Relaxed structures from a DFT study of interstitial Cl at the 90° Shockley partial in Ge (Fd-3m)

They can include metastable forms and reference structures, such as a clean host or a free molecule. Learned potentials proposed many of the starting structures, and made any amorphous part.

The defect in the dipole's cell (ClGe576, charge -1), relaxed in r2SCAN:
577
Lattice="19.6666 -19.7399 -0.006 21.9507 19.7399 -0.0039 0 0 16.0607" pbc="T T T"
Ge 17.329 -16.015 0.045
Ge 17.212 -13.557 0.02
Ge 24.126 -13.549 0.036
Ge 19.517 -12.744 0.022
Ge 26.39 -12.67 0.034
Ge 12.498 -10.24 0.015
Ge 26.359 -10.232 -0.005
Ge 7.803 -6.956 0.039
Ge 10.132 -6.048 0.038
Ge 33.203 -2.898 0.005
Ge 36.981 2.891 0.037
Ge 32.313 3.67 0.014
Ge 32.192 6.144 0.01
Ge 34.499 7.02 0.017
Ge 27.429 9.427 0
Ge 29.763 10.279 0.017
Ge 22.722 12.738 0.015
Ge 18.12 13.569 0.004
Ge 25.035 13.556 0.03
Ge 18.034 16.022 0.03
Ge 20.305 16.863 0.046
Ge 21.959 -16.853 0.071
Ge 10.117 -3.524 0.063
Ge 5.287 -2.875 0.091
Ge 33.246 -0.413 0.067
Ge 39.726 -0.406 0.085
Ge 2.616 0.424 0.15
Ge 37.407 0.438 0.078
Ge 9.045 3.035 0.114
Ge 4.559 3.735 0.086
Ge 24.935 16.019 0.061
Ge 4.961 -0.412 0.238
Ge 9.486 0.655 0.54
Ge 11.852 0.674 1.502
Ge 16.413 -0.414 1.784
Ge 20.732 -3.714 1.939
Ge 13.717 -3.631 1.903
Ge 16.113 -2.865 1.909
Ge 18.762 0.415 1.863
Ge 26.104 2.83 1.918
Ge 19.09 2.866 1.911
Ge 12.309 3.054 1.871
Ge 28.572 3.533 1.923
Ge 21.427 3.703 1.932
Ge 14.62 3.764 1.891
Ge 14.683 6.205 1.931
Ge 10.131 7.119 1.948
Ge 13.722 -13.56 2.038
Ge 20.684 -13.562 2.038
Ge 16.037 -12.73 2.029
Ge 22.974 -12.729 2.039
Ge 15.989 -10.262 2
Ge 22.928 -10.274 2.003
Ge 29.785 -10.204 1.955
Ge 18.311 -9.453 1.996
Ge 11.3 -9.426 2.026
Ge 25.219 -9.425 2.001
Ge 18.324 -6.991 1.963
Ge 25.232 -6.98 1.975
Ge 32.086 -7.042 1.962
Ge 11.304 -6.918 2.035
Ge 20.647 -6.174 1.966
Ge 27.535 -6.152 1.962
Ge 34.368 -6.213 1.983
Ge 13.66 -6.116 1.957
Ge 34.308 -3.78 1.995
Ge 27.588 -3.705 1.971
Ge 29.911 -2.964 2.002
Ge 23.055 -2.886 1.95
Ge 36.554 -2.889 2.036
Ge 23.231 -0.423 1.95
Ge 25.546 0.412 1.996
Ge 28.586 6.049 1.958
Ge 21.549 6.165 1.957
Ge 30.936 6.912 2.007
Ge 16.983 7.008 1.951
Ge 23.885 6.982 1.97
Ge 23.917 9.448 1.995
Ge 30.931 9.421 2.022
Ge 17.004 9.455 1.979
Ge 12.437 10.276 1.956
Ge 19.3 10.286 1.987
Ge 26.25 10.26 2.006
Ge 19.263 12.741 2.012
Ge 26.223 12.737 2.033
Ge 21.559 13.565 2.026
Ge 18.509 -16.849 2.065
Ge 20.796 -16.019 2.073
Ge 6.594 -6.155 2.052
Ge 6.514 -3.678 2.088
Ge 8.829 -2.772 2.109
Ge 36.368 -0.419 2.109
Ge 40.798 0.429 2.112
Ge 33.488 2.821 2.059
Ge 5.702 2.897 2.105
Ge 35.784 3.713 2.059
Ge 7.92 3.834 2.109
Ge 7.862 6.267 2.053
Ge 21.459 16.023 2.055
Ge 23.75 16.851 2.074
Ge 1.515 -0.421 2.15
Ge 34.069 0.397 2.179
Ge 30.507 -0.594 2.285
Ge 6.062 0.442 2.276
Ge 8.436 -0.327 2.474
Ge 12.917 -0.31 3.584
Ge 15.308 0.429 3.768
Ge 17.253 -3.706 3.927
Ge 19.604 -2.884 3.942
Ge 12.551 -2.762 3.901
Ge 32.614 -0.643 3.866
Ge 19.835 -0.425 3.898
Ge 26.761 -0.434 3.936
Ge 22.156 0.426 3.944
Ge 15.666 2.876 3.891
Ge 22.562 2.871 3.934
Ge 17.985 3.7 3.921
Ge 24.947 3.681 3.938
Ge 11.264 3.944 3.902
Ge 11.271 6.347 3.943
Ge 13.584 7.055 3.941
Ge 17.212 -13.56 4.042
Ge 19.518 -12.738 4.041
Ge 12.461 -10.294 4.032
Ge 19.471 -10.278 4.008
Ge 26.344 -10.256 4.012
Ge 14.797 -9.456 4.003
Ge 21.779 -9.452 4.007
Ge 28.63 -9.437 3.968
Ge 14.816 -6.972 3.97
Ge 21.795 -6.994 3.976
Ge 28.622 -7.021 3.97
Ge 30.935 -6.315 3.981
Ge 17.164 -6.172 3.966
Ge 24.102 -6.157 3.979
Ge 30.924 -3.92 4
Ge 24.183 -3.703 3.958
Ge 33.161 -3.021 4
Ge 26.494 -2.88 3.975
Ge 29.111 0.328 4.039
Ge 29.627 2.757 4.008
Ge 32.095 3.513 4.025
Ge 32.088 6.033 4.021
Ge 25.046 6.15 3.97
Ge 18.096 6.16 3.953
Ge 27.411 6.93 3.972
Ge 34.422 6.941 4.034
Ge 20.41 6.992 3.967
Ge 27.43 9.423 4.003
Ge 13.582 9.476 3.96
Ge 20.441 9.453 3.992
Ge 15.87 10.295 3.983
Ge 22.756 10.273 4.005
Ge 29.764 10.275 4.031
Ge 15.833 12.735 4.009
Ge 22.722 12.735 4.031
Ge 18.114 13.571 4.022
Ge 25.035 13.555 4.044
Ge 21.955 -16.862 4.09
Ge 17.325 -16.019 4.072
Ge 24.118 -13.562 4.053
Ge 26.381 -12.688 4.051
Ge 7.805 -6.959 4.054
Ge 10.133 -6.048 4.054
Ge 10.119 -3.525 4.078
Ge 5.287 -2.876 4.108
Ge 39.697 -0.417 4.122
Ge 37.366 0.416 4.148
Ge 36.979 2.873 4.071
Ge 9.047 3.036 4.128
Ge 4.554 3.725 4.103
Ge 18.019 16.019 4.052
Ge 24.935 16.018 4.078
Ge 20.293 16.857 4.065
Ge 2.607 0.416 4.177
Ge 4.958 -0.413 4.259
Ge 9.493 0.657 4.551
Ge 11.855 0.677 5.513
Ge 16.407 -0.413 5.811
Ge 13.714 -3.634 5.92
Ge 16.11 -2.866 5.927
Ge 23.308 -0.411 5.925
Ge 18.754 0.416 5.898
Ge 25.645 0.419 5.929
Ge 19.094 2.866 5.927
Ge 12.31 3.058 5.886
Ge 21.435 3.704 5.946
Ge 14.621 3.768 5.905
Ge 14.683 6.208 5.945
Ge 13.673 -13.62 6.046
Ge 15.998 -12.763 6.039
Ge 15.971 -10.287 6.013
Ge 22.922 -10.282 6.018
Ge 29.782 -10.216 5.971
Ge 18.299 -9.465 6.009
Ge 11.292 -9.434 6.041
Ge 25.208 -9.437 6.015
Ge 32.087 -7.087 5.979
Ge 18.324 -6.998 5.977
Ge 25.219 -6.995 5.989
Ge 11.302 -6.923 6.05
Ge 20.651 -6.172 5.979
Ge 27.514 -6.185 5.977
Ge 34.346 -6.2 6.01
Ge 13.656 -6.12 5.973
Ge 27.582 -3.75 5.971
Ge 34.289 -3.758 6.033
Ge 20.746 -3.709 5.952
Ge 29.869 -2.963 5.976
Ge 23.073 -2.868 5.962
Ge 36.532 -2.864 6.043
Ge 30.328 -0.552 5.98
Ge 33.346 2.739 6.037
Ge 26.059 2.86 5.968
Ge 28.462 3.652 5.993
Ge 28.545 6.124 6.008
Ge 21.551 6.165 5.972
Ge 30.915 6.9 6.032
Ge 16.984 7.011 5.961
Ge 23.888 6.979 5.984
Ge 10.13 7.11 5.964
Ge 23.92 9.446 6.008
Ge 30.927 9.412 6.039
Ge 17.002 9.458 5.986
Ge 12.441 10.242 5.976
Ge 19.299 10.286 6.002
Ge 26.252 10.257 6.017
Ge 19.26 12.741 6.028
Ge 26.225 12.733 6.044
Ge 21.558 13.561 6.042
Ge 18.508 -16.857 6.082
Ge 20.794 -16.024 6.089
Ge 20.68 -13.568 6.054
Ge 22.969 -12.736 6.054
Ge 6.595 -6.157 6.066
Ge 6.517 -3.68 6.102
Ge 8.831 -2.772 6.122
Ge 36.079 -0.423 6.066
Ge 33.565 0.242 6.062
Ge 40.775 0.418 6.138
Ge 5.705 2.892 6.119
Ge 35.684 3.638 6.053
Ge 7.921 3.83 6.124
Ge 7.862 6.261 6.069
Ge 21.454 16.018 6.069
Ge 23.746 16.844 6.092
Ge 1.501 -0.429 6.177
Ge 6.074 0.44 6.287
Ge 8.446 -0.327 6.486
Ge 12.904 -0.308 7.599
Ge 15.288 0.435 7.781
Ge 17.261 -3.704 7.94
Ge 12.546 -2.762 7.915
Ge 19.884 -0.422 7.907
Ge 26.702 -0.428 7.946
Ge 29.03 0.315 7.85
Ge 22.232 0.422 7.943
Ge 15.666 2.88 7.907
Ge 17.988 3.706 7.935
Ge 11.263 3.941 7.919
Ge 17.195 -13.572 8.049
Ge 12.457 -10.302 8.045
Ge 19.465 -10.285 8.021
Ge 26.344 -10.257 8.024
Ge 14.794 -9.461 8.016
Ge 21.774 -9.456 8.02
Ge 28.631 -9.444 7.984
Ge 14.818 -6.974 7.983
Ge 21.793 -6.997 7.991
Ge 28.623 -7.03 7.98
Ge 30.936 -6.327 7.977
Ge 17.168 -6.172 7.979
Ge 24.099 -6.159 7.992
Ge 30.919 -3.934 7.954
Ge 24.189 -3.704 7.972
Ge 19.616 -2.879 7.954
Ge 26.499 -2.882 7.967
Ge 29.591 2.742 7.992
Ge 22.555 2.875 7.961
Ge 32.069 3.48 8.044
Ge 24.918 3.699 7.979
Ge 32.077 6.011 8.046
Ge 18.095 6.166 7.967
Ge 25.035 6.164 8
Ge 11.269 6.343 7.96
Ge 34.41 6.929 8.045
Ge 13.584 7.045 7.962
Ge 20.413 6.992 7.983
Ge 27.387 6.972 8.016
Ge 27.419 9.45 8.035
Ge 13.584 9.463 7.984
Ge 20.443 9.451 8.007
Ge 15.871 10.283 7.995
Ge 22.76 10.267 8.022
Ge 29.761 10.276 8.048
Ge 15.831 12.719 8.014
Ge 22.725 12.729 8.044
Ge 18.105 13.574 8.033
Ge 21.965 -16.862 8.099
Ge 17.296 -16.034 8.071
Ge 24.122 -13.561 8.066
Ge 19.506 -12.746 8.051
Ge 26.384 -12.688 8.065
Ge 7.804 -6.959 8.07
Ge 10.13 -6.049 8.068
Ge 10.116 -3.526 8.093
Ge 33.135 -2.997 8.055
Ge 5.29 -2.879 8.12
Ge 39.604 -0.423 8.114
Ge 37.219 0.389 8.091
Ge 36.938 2.857 8.061
Ge 9.047 3.034 8.144
Ge 4.561 3.727 8.116
Ge 25.04 13.543 8.06
Ge 18.007 16.027 8.053
Ge 24.94 16.008 8.09
Ge 20.282 16.858 8.073
Ge 2.634 0.419 8.175
Ge 32.565 -0.617 8.253
Ge 4.974 -0.416 8.267
Ge 9.489 0.655 8.571
Ge 11.851 0.676 9.533
Ge 30.281 -0.633 9.677
Ge 16.401 -0.412 9.809
Ge 13.713 -3.633 9.931
Ge 16.108 -2.865 9.935
Ge 18.746 0.419 9.883
Ge 19.092 2.868 9.944
Ge 12.31 3.056 9.902
Ge 14.621 3.767 9.924
Ge 15.977 -10.279 10.027
Ge 22.926 -10.278 10.031
Ge 29.782 -10.214 9.989
Ge 18.304 -9.46 10.023
Ge 25.214 -9.434 10.028
Ge 32.085 -7.075 9.991
Ge 18.327 -6.995 9.991
Ge 25.226 -6.99 10.001
Ge 20.655 -6.169 9.994
Ge 27.524 -6.183 9.986
Ge 34.36 -6.23 10.022
Ge 13.655 -6.12 9.984
Ge 34.301 -3.8 10.04
Ge 20.75 -3.707 9.966
Ge 27.582 -3.746 9.972
Ge 29.896 -3.03 9.955
Ge 23.079 -2.866 9.975
Ge 23.333 -0.411 9.962
Ge 25.684 0.417 9.982
Ge 26.066 2.861 9.989
Ge 28.47 3.644 9.998
Ge 21.432 3.706 9.971
Ge 28.549 6.118 10.021
Ge 14.683 6.208 9.967
Ge 21.55 6.167 9.993
Ge 30.915 6.905 10.048
Ge 16.983 7.012 9.978
Ge 23.887 6.98 10.016
Ge 10.13 7.112 9.982
Ge 23.919 9.446 10.034
Ge 17.002 9.459 10.003
Ge 12.438 10.251 9.993
Ge 19.3 10.285 10.014
Ge 19.261 12.739 10.033
Ge 18.511 -16.854 10.075
Ge 20.796 -16.021 10.092
Ge 13.685 -13.598 10.057
Ge 20.683 -13.565 10.062
Ge 16.009 -12.752 10.051
Ge 22.972 -12.733 10.065
Ge 11.293 -9.433 10.054
Ge 11.302 -6.922 10.062
Ge 6.595 -6.157 10.083
Ge 6.516 -3.681 10.118
Ge 36.533 -2.886 10.063
Ge 8.829 -2.773 10.138
Ge 40.793 0.422 10.086
Ge 33.392 2.765 10.068
Ge 5.705 2.893 10.135
Ge 35.717 3.667 10.062
Ge 7.922 3.83 10.14
Ge 7.862 6.261 10.084
Ge 30.927 9.415 10.055
Ge 26.252 10.255 10.055
Ge 26.224 12.732 10.073
Ge 21.559 13.561 10.05
Ge 21.457 16.018 10.073
Ge 23.75 16.844 10.096
Ge 1.513 -0.427 10.153
Ge 36.159 -0.433 10.15
Ge 33.744 0.299 10.215
Ge 6.071 0.441 10.303
Ge 8.441 -0.328 10.505
Ge 12.911 -0.309 11.615
Ge 29.32 0.317 11.821
Ge 15.301 0.43 11.796
Ge 12.549 -2.762 11.929
Ge 19.832 -0.423 11.901
Ge 26.882 -0.429 11.939
Ge 22.154 0.429 11.916
Ge 15.664 2.876 11.922
Ge 11.264 3.943 11.935
Ge 19.477 -10.272 12.034
Ge 26.349 -10.25 12.039
Ge 14.801 -9.451 12.029
Ge 21.785 -9.446 12.033
Ge 28.636 -9.428 12.001
Ge 14.818 -6.968 11.996
Ge 21.804 -6.988 12.005
Ge 28.633 -7.008 11.999
Ge 30.946 -6.293 11.993
Ge 17.166 -6.17 11.99
Ge 24.113 -6.15 12.006
Ge 30.952 -3.89 11.985
Ge 17.253 -3.704 11.95
Ge 24.2 -3.693 11.982
Ge 19.603 -2.882 11.961
Ge 26.519 -2.867 11.97
Ge 29.68 2.768 11.973
Ge 22.562 2.872 11.982
Ge 17.981 3.703 11.95
Ge 24.948 3.679 12.016
Ge 25.045 6.148 12.027
Ge 18.094 6.163 11.982
Ge 11.27 6.346 11.978
Ge 20.408 6.994 12
Ge 13.582 7.057 11.981
Ge 13.581 9.48 12.005
Ge 20.44 9.454 12.022
Ge 15.874 10.285 12.016
Ge 22.755 10.274 12.038
Ge 15.841 12.721 12.038
Ge 18.12 13.565 12.045
Ge 21.956 -16.86 12.11
Ge 17.337 -16.012 12.076
Ge 17.218 -13.552 12.059
Ge 24.121 -13.559 12.079
Ge 19.524 -12.732 12.063
Ge 26.385 -12.684 12.079
Ge 12.465 -10.286 12.058
Ge 7.804 -6.958 12.085
Ge 10.132 -6.049 12.082
Ge 10.117 -3.525 12.108
Ge 33.206 -3.033 12.073
Ge 5.288 -2.875 12.135
Ge 39.73 -0.413 12.096
Ge 37.414 0.432 12.061
Ge 36.993 2.885 12.061
Ge 32.128 3.534 12.058
Ge 4.556 3.728 12.129
Ge 32.102 6.048 12.061
Ge 27.412 6.922 12.058
Ge 34.433 6.953 12.06
Ge 27.431 9.419 12.065
Ge 29.763 10.277 12.065
Ge 22.721 12.737 12.059
Ge 25.034 13.556 12.077
Ge 18.028 16.014 12.064
Ge 24.935 16.019 12.105
Ge 20.3 16.857 12.082
Ge 2.611 0.418 12.182
Ge 9.048 3.036 12.16
Ge 32.789 -0.645 12.349
Ge 4.959 -0.413 12.279
Ge 9.49 0.656 12.586
Ge 11.854 0.674 13.547
Ge 30.608 -0.592 13.685
Ge 16.408 -0.414 13.832
Ge 13.715 -3.63 13.947
Ge 23.248 -0.423 13.901
Ge 18.755 0.417 13.912
Ge 25.578 0.4 13.867
Ge 12.309 3.054 13.918
Ge 14.619 3.765 13.938
Ge 15.991 -10.259 14.04
Ge 22.933 -10.27 14.046
Ge 29.786 -10.202 14.005
Ge 18.314 -9.451 14.036
Ge 25.224 -9.42 14.042
Ge 18.326 -6.989 14.003
Ge 25.241 -6.974 14.017
Ge 32.088 -7.037 14.017
Ge 20.65 -6.173 14.004
Ge 13.659 -6.115 14
Ge 27.545 -6.142 14.007
Ge 20.735 -3.713 13.973
Ge 27.605 -3.693 13.984
Ge 16.111 -2.865 13.953
Ge 23.059 -2.884 13.978
Ge 29.93 -2.946 13.978
Ge 26.112 2.819 14.029
Ge 33.502 2.821 14.046
Ge 19.087 2.868 13.958
Ge 21.424 3.705 13.981
Ge 14.682 6.206 13.98
Ge 21.547 6.167 14.007
Ge 16.983 7.007 13.993
Ge 23.882 6.984 14.025
Ge 10.131 7.12 13.997
Ge 17.005 9.452 14.018
Ge 23.916 9.451 14.045
Ge 12.437 10.28 14.014
Ge 19.3 10.285 14.032
Ge 18.513 -16.846 14.099
Ge 20.8 -16.016 14.112
Ge 13.727 -13.554 14.068
Ge 20.687 -13.558 14.079
Ge 16.041 -12.726 14.063
Ge 22.977 -12.726 14.081
Ge 11.301 -9.425 14.07
Ge 11.303 -6.917 14.077
Ge 6.594 -6.154 14.097
Ge 34.376 -6.224 14.052
Ge 34.323 -3.794 14.086
Ge 6.515 -3.677 14.132
Ge 36.566 -2.893 14.071
Ge 36.421 -0.419 14.087
Ge 34.144 0.405 14.063
Ge 40.803 0.431 14.128
Ge 5.702 2.897 14.149
Ge 28.588 3.507 14.065
Ge 35.793 3.72 14.064
Ge 28.593 6.033 14.066
Ge 7.863 6.267 14.1
Ge 30.938 6.912 14.07
Ge 30.931 9.421 14.07
Ge 26.249 10.262 14.061
Ge 19.264 12.74 14.055
Ge 26.222 12.738 14.082
Ge 21.56 13.566 14.069
Ge 21.46 16.023 14.093
Ge 23.75 16.851 14.116
Ge 8.829 -2.772 14.153
Ge 1.518 -0.42 14.185
Ge 7.92 3.834 14.155
Ge 6.062 0.443 14.317
Ge 8.437 -0.327 14.518
Ge 12.909 -0.31 15.631
Ge 15.298 0.429 15.812
Ge 12.549 -2.763 15.946
Ge 19.872 -0.422 15.924
Cl 28.284 -0.04 15.867
Ge 15.664 2.875 15.937
Ge 11.262 3.941 15.949
Ge 14.827 -9.422 16.046
Ge 28.648 -9.402 16.015
Ge 21.761 -7.029 16.021
Ge 28.655 -6.973 16.015
Ge 14.833 -6.947 16.013
Ge 17.179 -6.157 16.008
Ge 24.06 -6.224 16.022
Ge 30.963 -6.212 16.02
Ge 24.1 -3.796 15.999
Ge 30.956 -3.784 16.025
Ge 17.263 -3.695 15.968
Ge 26.398 -3.042 16.004
Ge 19.615 -2.877 15.98
Ge 26.162 -0.64 15.972
Ge 22.213 0.42 15.953
Ge 30.969 0.412 16.042
Ge 30.009 2.769 16.038
Ge 22.557 2.871 15.985
Ge 17.981 3.703 15.966
Ge 24.928 3.683 16.001
Ge 18.093 6.163 16
Ge 25.045 6.151 16.025
Ge 11.269 6.344 15.991
Ge 27.408 6.933 16.04
Ge 20.407 6.994 16.014
Ge 13.582 7.054 15.991
Ge 13.582 9.476 16.013
Ge 20.441 9.454 16.039
Ge 15.878 10.273 16.031
Ge 19.461 -10.289 16.051
Ge 21.765 -9.475 16.05
Ge 22.754 10.276 16.052
Ge 15.849 12.704 16.056
